First-principles data

compound	symmetry	system	theory	remark	result
CuAl7	Fmmm	using the AgAl7 cell parameters	r2SCAN	-	average nearest-neighbor distance ⟨dNN⟩ 2.796 Å; mean bond length between the Cu site and its 12 nearest neighbours 2.824 Å
LaSn2Sb	P4/mmm	-	r2SCAN	-	volume per atom 28 Å³/atom
BaLaNO	R3m	-	r2SCAN	-	hole effective mass mh* harmonically averaged over directions 1.130 m₀
BePb3S4	C2/m	-	HSE06	-	E_form -0.6 eV/atom
BaSrZn2O2S2	P3m1	-	r²SCAN+D3(BJ)	-	CBM effective mass 0.27 m₀
Ba2GaTaO6	Fm-3m	-	HSE06	-	volume per atom 13 Å³/atom
SrCaNCl	P-6m2	-	PET-MAD-S 1.6 (machine-learned potential)	-	lowest zone-centre optic mode frequency (negative when imaginary) 51.65 cm-1
BaSr3Pd	Pm-3m	-	PBEsol	-	calculated Eg 0.0 eV
AgCu5	P4/mmm	at a pressure of 5 GPa	r2SCAN	-	DOS near EF (about ±0.2 eV) 0.282 states/eV per atom
Na3Ag2AuF6	C2/m	-	r²SCAN+D3(BJ)-ATM	-	E_form -2.0 eV/atom
Sc3C2	P-3m1	-	MS1	-	DOS near EF (about ±0.2 eV) 0.407 states/eV per atom
KRb3Ag4Se4	I4mm	applied [001]–[110] shear of +1.8%	HSE06	-	lowest zone-centre optic mode frequency (negative when imaginary) 36.43 cm-1
wurtzite gallium phosphide	-	-	r²SCAN50	doubtful: it includes the strain energy of another functional's geometry	relative energy vs. the sphalerite-type polymorph 21.16 meV per atom
YZrNi4Al2	P-6m2	on the lattice of ScZrNi4Al2	PBEsol	-	DOS near EF (about ±0.2 eV) 0.707 states/eV per atom
La2InCd	P4/mmm	-	PBEsol	without LO-TO splitting	ω_max(Γ) 104 cm-1
SrHfPdAs2	I-4m2	using the SrHfNiAs2 cell parameters	PBEsol	without LO-TO splitting	ω_max(Γ) 228 cm-1